Calculated properties

clean (0001) surface of ruthenium, 1,3-diisopropylimidazol-2-ylidene adsorbed, 1.01 nm² slab cell, gas phase at 10 Pa
functional: transition-state theory on optB88-vdW//r2SCAN+rVV10
remark: not checked against measurements; crowded by its periodic images
base-10 logarithm of the equilibrium fractional coverage of the intact adsorbate at 250 °C, without reactions: 0.0

a-SiO2 with a surface OH coverage of 4.1 per nm², bis(ethylcyclopentadienyl)ruthenium adsorbed on a full inhibitor layer of pivalic acid (bound by tBuCOOH + OH* → C5H9O2* + H2O; 2.8 per nm²), less one molecule per cell,, 1.45 nm² slab cell, gas phase at 10 Pa
functional: transition-state theory on optB88-vdW//r2SCAN+rVV10
remark: not checked against measurements; one patch of a glass that a learned potential made; the slab has a lower form; with estimated vibrations
base-10 logarithm of the equilibrium fractional coverage of the intact adsorbate at 250 °C, without reactions: -2.8

clean (100) surface of TiN, tricarbonyl(trimethylenemethane)ruthenium adsorbed on a full inhibitor layer of pyridine (bound by pyridine → C5H4N* + ½ H2; 4.5 per nm²), 1.78 nm² slab cell, gas phase at 10 Pa
functional: transition-state theory on r2SCAN+rVV10
remark: not checked against measurements; its electronic state is in doubt; with estimated vibrations
base-10 logarithm of the equilibrium fractional coverage of the intact adsorbate at 250 °C, without reactions: -10.4

a-HfO2 with a surface OH coverage of 6.7 per nm², dimethylbis(methylcyclopentadienyl)hafnium adsorbed on a full inhibitor layer of bis(dimethylamino)dimethylsilane (bound by SiMe2(NMe2)2 + H* → SiC4H12N* + C2H7N; 1.7 per nm²), 1.19 nm² slab cell, gas phase at 10 Pa
functional: transition-state theory on HSE06-D3(BJ)//r2SCAN+rVV10
remark: not checked against measurements; crowded by its periodic images; one patch of a glass that a learned potential made; with estimated vibrations
base-10 logarithm of the equilibrium fractional coverage of the intact adsorbate at 250 °C, without reactions: -7.5

clean (110) surface of tungsten, (cyclopentadienyl)tris(dimethylamido)hafnium adsorbed on a full inhibitor layer of trimethoxy(propyl)silane (bound by Si(nPr)(OMe)3 → SiC5H13O2* + CH2O* + ½ H2; 2.0 per nm²), less one molecule per cell,, 1.48 nm² slab cell, gas phase at 10 Pa
functional: transition-state theory on optB88-vdW//r2SCAN+rVV10
remark: not checked against measurements; the reference layer relaxed to a lower form; with estimated vibrations
base-10 logarithm of the equilibrium fractional coverage of the intact adsorbate at 250 °C, without reactions: -3.2

amorphous Si3N4 with 4.3 NH2 and 4.3 NH per nm², (benzene)(1,3-cyclohexadiene)ruthenium adsorbed, 1.16 nm² cell, gas at 10 Pa
functional: transition-state theory on optB88-vdW//r2SCAN+rVV10
remark: not checked against measurements; one patch of a glass that a learned potential made; the slab has a lower form
base-10 logarithm of the equilibrium fractional coverage of the intact adsorbate at 250 °C, without reactions: -4.9

bare Cu(111), bis(ethylcyclopentadienyl)ruthenium adsorbed on a full inhibitor layer of iodoethane (bound by EtI → C2H5* + I*; 2.7 per nm²), less one molecule per cell,, 1.48 nm² cell, gas at 10 Pa
functional: transition-state theory on rev-vdW-DF2//r2SCAN+rVV10
remark: not checked against measurements; with estimated vibrations
base-10 logarithm of the equilibrium fractional coverage of the intact adsorbate at 250 °C, without reactions: -6.2